1. Pca2_1 ZrO2 (001) slab in vacuum (6 cation layers), polar axis c, with 2 × (O replaced by NH) on each face per 27 Å² cell, faces named by its polarization as cut: r2SCAN+rVV10 (remark: not checked against measurements; the film left that phase as it relaxed, and what it became depends on the search) excess normal force per unit width per face along the 5.06 Å cell edge (positive in tension) -2.28 N/m, half the slab's total excess 2D stress perpendicular to the 5.06 Å lattice vector (tensile positive) 1.47 N/m, per-face excess shear stress magnitude along the 5.06 Å cell vector 4.13 N/m